DFT results

With r2SCAN, we obtain for a free-standing 2D crystal of BiSbS3 (P2_1/m, no. 11) (1-layer-thick film) an E_vac − E_CBM of 5.05 eV.